Relaxed structures from a DFT study of the reaction Ru(Me-amd)2(CO)2* → Ru(CH3NC(CH3)NCH2)(Me-amd)(CO)2* + H* on Ru(0001) precovered with 10.1 H per nm²

They can include metastable forms and reference structures, such as a clean host or a free molecule. Learned potentials proposed many of the starting structures, and made any amorphous part.

A slab (H16Ru100), relaxed in rev-vdW-DF2 with the first 50 atoms held:
116
Lattice="13.5531 0 0 -6.7765 11.7373 0 0 0 27.5" pbc="T T F"
Ru 0 1.565 6
Ru 2.711 1.565 6
Ru 5.421 1.565 6
Ru 8.132 1.565 6
Ru 10.842 1.565 6
Ru -1.355 3.912 6
Ru 1.355 3.912 6
Ru 4.066 3.912 6
Ru 6.777 3.912 6
Ru 9.487 3.912 6
Ru -2.711 6.26 6
Ru 0 6.26 6
Ru 2.711 6.26 6
Ru 5.421 6.26 6
Ru 8.132 6.26 6
Ru -4.066 8.607 6
Ru -1.355 8.607 6
Ru 1.355 8.607 6
Ru 4.066 8.607 6
Ru 6.776 8.607 6
Ru -5.421 10.955 6
Ru -2.711 10.955 6
Ru 0 10.955 6
Ru 2.711 10.955 6
Ru 5.421 10.955 6
Ru 1.355 0.782 8.138
Ru 4.066 0.782 8.138
Ru 6.777 0.782 8.138
Ru 9.487 0.782 8.138
Ru 12.198 0.782 8.138
Ru 0 3.13 8.138
Ru 2.711 3.13 8.138
Ru 5.421 3.13 8.138
Ru 8.132 3.13 8.138
Ru 10.843 3.13 8.138
Ru -1.355 5.477 8.138
Ru 1.355 5.477 8.138
Ru 4.066 5.477 8.138
Ru 6.777 5.477 8.138
Ru 9.487 5.477 8.138
Ru -2.711 7.825 8.138
Ru 0 7.825 8.138
Ru 2.711 7.825 8.138
Ru 5.421 7.825 8.138
Ru 8.132 7.825 8.138
Ru -4.066 10.172 8.138
Ru -1.355 10.172 8.138
Ru 1.355 10.172 8.138
Ru 4.066 10.172 8.138
Ru 6.777 10.172 8.138
Ru 0.002 1.565 10.271
Ru 2.713 1.563 10.271
Ru 5.428 1.563 10.263
Ru 8.134 1.561 10.271
Ru 10.841 1.565 10.262
Ru -1.353 3.912 10.266
Ru 1.355 3.912 10.269
Ru 4.067 3.91 10.268
Ru 6.778 3.91 10.264
Ru 9.487 3.912 10.265
Ru -2.711 6.262 10.268
Ru -0.001 6.263 10.262
Ru 2.71 6.261 10.257
Ru 5.424 6.263 10.263
Ru 8.133 6.258 10.259
Ru -4.065 8.606 10.257
Ru -1.35 8.608 10.266
Ru 1.362 8.611 10.261
Ru 4.061 8.61 10.261
Ru 6.775 8.606 10.262
Ru 0.004 10.948 10.26
Ru 2.711 10.948 10.261
Ru -5.418 10.953 10.271
Ru -2.707 10.952 10.257
Ru 5.421 10.954 10.26
Ru 6.78 0.741 12.345
Ru 9.491 0.744 12.345
Ru 2.713 7.83 12.322
Ru 5.386 7.845 12.345
Ru 0.021 7.851 12.342
Ru -1.349 10.18 12.324
Ru 1.354 10.176 12.324
Ru 4.061 10.168 12.323
Ru 1.356 0.78 12.393
Ru 4.089 0.753 12.364
Ru 12.178 0.754 12.362
Ru 0.009 3.127 12.393
Ru 2.71 3.129 12.392
Ru 5.418 3.106 12.391
Ru 8.133 3.106 12.396
Ru 10.844 3.108 12.39
Ru -1.339 5.49 12.39
Ru 1.369 5.51 12.361
Ru 4.054 5.506 12.361
Ru 6.757 5.489 12.39
Ru 9.489 5.476 12.388
Ru 8.131 7.846 12.39
Ru -2.692 7.857 12.368
Ru -4.027 10.171 12.364
Ru 6.744 10.169 12.364
H 1.355 2.347 13.442
H 4.083 2.333 13.427
H 6.779 2.318 13.423
H 9.483 2.319 13.425
H 12.177 2.333 13.422
H -2.71 4.699 13.416
H 0.003 4.725 13.422
H 5.417 4.718 13.414
H 8.124 4.697 13.414
H 2.714 4.756 13.427
H -4.069 7.067 13.411
H -1.334 7.087 13.42
H 6.756 7.063 13.412
H 8.13 9.372 13.415
H -4.025 11.707 13.431
H 6.73 11.706 13.43
